Within r²SCAN, a Ga DB (N_3 back-bonds) with added O, Si₃N₄ on polar GaN, near-interface (interface 1 (Si₃N₄ on Ga-polar GaN(0001)), 0.6 Å into the GaN) (remark: one site in one model; the site was built around H, so may be tight; a lower structure may be missing; the passivant also bonds to other atoms; not checked against measurements) is found to have a passivation reaction energy E_r (products minus reactants) using O₂ molecules as the reference, with the Fermi level halfway between the GaN band edges of -3.27 eV and a passivation reaction energy (negative if exothermic) from H2O, releasing H2 (Fermi level at mid-gap of GaN) of -0.78 eV.